{"compound": "Zr2TiCo6Sn3", "space_group": "Immm", "method": "r2SCAN+rVV10", "average volume per atom [Å3/atom]": 15}
{"compound": "Ca2LaNi", "space_group": "P4mm", "method": "vdW-DF-cx", "electronic density of states near the Fermi level (within about 0.2 eV) [states/eV per atom]": 0.945, "average Fermi velocity [10⁵ m/s]": 2.458}
{"compound": "α-platinum(IV) oxide", "space_group": "P6_3mc", "system": "+2% biaxial strain in the (0001) plane", "method": "r2SCAN+rVV10", "average volume per atom [Å3/atom]": 12}
{"compound": "Hf2ZnN", "space_group": "P6_3/mmc", "method": "revTPSS", "remark": "doubtful: it includes the strain energy of another functional's geometry", "E_form [eV/atom]": -1.0}